First-principles data

Ba3Ge3Sr2 [Fmmm] by r2SCAN meta-GGA → mass density 4.64 g/cm^3, cohesive energy 3.29 eV atom⁻¹, DOS at EF 0.355 per eV per atom
NiSnS [Pca21] by r2SCAN meta-GGA → mass density 6.81 g/cm^3, formation energy with respect to competing phases 6 meV/atom, cohesive energy 4.04 eV atom⁻¹, DOS at EF 0.10 per eV per atom